DFT (r2SCAN) gives Ti3Mn4Al [P4/mmm] a magnetization M of 0.78 Bohr magnetons per atom.

DFT (r2SCAN) gives Cr5B2 [Cmmm, orthorhombic] a magnetization M of 0.00 Bohr magnetons per atom.

DFT (r2SCAN) gives ZrTi2C [P3m1, trigonal] a magnetization M of 0.00 Bohr magnetons per atom.

r²SCAN+rVV10 predicts that CoTaS4 [Cm, monoclinic] has a magnetization M of 0.00 Bohr magnetons per atom.

DFT (r2SCAN) gives BaGe2O4 [Cmmm, orthorhombic] a magnetization M of 0.00 Bohr magnetons per atom.

DFT (r2SCAN) predicts that Sm4EuNi3C [Pmmn, orthorhombic] (remark: 4f moments left out; the magnetic order is undecided) has a magnetization M of 0.90 Bohr magnetons per atom.

DFT (r2SCAN) predicts that Cs2Ag2HgAs2 [C2/m, monoclinic] has a magnetization M of 0.00 Bohr magnetons per atom.

DFT (r2SCAN) gives CaZrWN4 [P-1, triclinic] a magnetization M of 0.00 Bohr magnetons per atom.

r²SCAN+rVV10 gives ZrNiP [P-6m2, hexagonal] a magnetization M of 0.00 Bohr magnetons per atom.

DFT (r2SCAN) predicts that RuAl2Sn4 [C2, monoclinic] has a magnetization M of 0.00 Bohr magnetons per atom.

r²SCAN+rVV10 predicts that RhVS4 [Cm, monoclinic] has a magnetization M of 0.00 Bohr magnetons per atom.

DFT (r2SCAN) predicts that CrGe2 [I4/mcm, tetragonal] has a magnetization M of 0.00 Bohr magnetons per atom.

r²SCAN+rVV10 gives TlTaS3 [Pnma] a magnetization M of 0.00 Bohr magnetons per atom.

r²SCAN+rVV10 predicts that tin antimonide (SnSb) [P-3m1, trigonal] has a magnetization M of 0.00 Bohr magnetons per atom.

DFT (r2SCAN) gives AlTiN [P63/mmc] (remark: the magnetic order is undecided) a magnetization M of 0.13 Bohr magnetons per atom.

DFT (r2SCAN) gives Mn2IrAl [Pmmn, orthorhombic] a magnetization M of 0.00 Bohr magnetons per atom.

DFT (r2SCAN) predicts that Y5N4 [C2/m, monoclinic] has a magnetization M of 0.00 Bohr magnetons per atom.

r²SCAN+rVV10 predicts that NbMoMn3P5 [P3m1] has a magnetization M of 0.21 Bohr magnetons per atom.

DFT (r2SCAN) gives NiPt5Sb [P4/mmm, tetragonal] a magnetization M of 0.00 Bohr magnetons per atom.

optB86b-vdW predicts that AcInTeSe [I-4m2, tetragonal] has a magnetization M of 0.00 Bohr magnetons per atom.

r²SCAN+rVV10 predicts that Sc3Se3S [Amm2, orthorhombic] has a magnetization M of 0.00 Bohr magnetons per atom.

DFT (r2SCAN) predicts that Sn2Ge [C2/m, monoclinic] has a magnetization M of 0.00 Bohr magnetons per atom.

r²SCAN+rVV10 gives Cu2Hg2SnSe5 [C2, monoclinic] a magnetization M of 0.00 Bohr magnetons per atom.

DFT (r2SCAN) gives SrTiN2 [P21/c, monoclinic] a magnetization M of 0.00 Bohr magnetons per atom.

r²SCAN+rVV10 predicts that MnGeS3 [P63/mmc] has a magnetization M of 0.00 Bohr magnetons per atom.

r²SCAN+rVV10 gives MgPNS2 [I41cd, tetragonal] a magnetization M of 0.00 Bohr magnetons per atom.

DFT (r2SCAN) predicts that Mn5Ge3 [P63/mcm, hexagonal] has a magnetization M of 1.92 Bohr magnetons per atom. When it is measured, the saturation moment per atom is 1.56 μB (Mn5Si3 type).

r²SCAN+rVV10 gives CrTeI [P3m1] (remark: the magnetic order is undecided) a magnetization M of 1.00 Bohr magnetons per atom.

DFT (r2SCAN) predicts that Ta2CuB2 [Immm, orthorhombic] has a magnetization M of 0.00 Bohr magnetons per atom.

r²SCAN+rVV10 predicts that PdTe4 [P4/mmm, tetragonal] has a magnetization M of 0.00 Bohr magnetons per atom.

HSE06+D3 gives Fe2PdS4 [P21/c, monoclinic] a magnetization M of 0.00 Bohr magnetons per atom.

DFT (r2SCAN) gives YCu2Si [Cmcm, orthorhombic] a magnetization M of 0.00 Bohr magnetons per atom.